Computed values

| compound | symmetry | method | R(450 nm) [%] | R(550 nm) [%] | R(633 nm) [%] | R(650 nm) [%] |
|---|---|---|---|---|---|---|
| cubic Cs₃Sn₄Br₁₂ | Im3̄m | r²SCAN+rVV10 | 23 | 22 | 17 | 16 |
| Au4InSn5 | Immm | r2SCAN | 67 | 72 | 77 | 77 |
| cubic Ba₂MgTaO₆ | Fm3̄m | r2SCAN | 9 | 8 | 5 | 5 |
| orthorhombic CaMgPtIn | Cmc2₁ | r2SCAN | 50 | 48 | 63 | 64 |
| ZrRhPdGa | F-43m | r2SCAN | 43 | 40 | 38 | 38 |
| hexagonal ZrCuAg | P6̄m2 | r2SCAN | 60 | 61 | 64 | 63 |
| monoclinic Sc₆SiP₂Se₃ | C2/m | r2SCAN | 32 | 35 | 37 | 37 |
| tetragonal Ta₅Sn₂Si | I4/mcm | r2SCAN | 48 | 54 | 54 | 54 |
| tetragonal Mg₅Pt₂AgIn₂ | P4/mbm | r2SCAN | 74 | 79 | 82 | 82 |
| alpha-MoSi2 | I4/mmm | r2SCAN | 52 | 46 | 44 | 44 |
| Mg8Ag2Ga | Immm | r2SCAN | 79 | 78 | 75 | 74 |
| tetragonal Ca₂Cu₃AgAs₄ | P4̄m2 | r2SCAN | 39 | 39 | 34 | 37 |